Crystal  Case  Theory  Remark  Shortest bond length Cl-Rh (to the surface) [Å]  Longest bond length Cl-Rh (to the surface) [Å]  Height above the adsorbate-free surface's top heavy atom [Å]
bare Rh(111)  Cl atom (bonded to 3 Rh of the surface; one of 2 alike) of the adsorbed product of the step SiH2Cl* → SiH2* + Cl* (earlier: SiH2Cl2 dissociates at its bond to Cl), coverage 1.01 per nm²  r2SCAN+rVV10  the product may have lower forms  2.39  2.49  1.9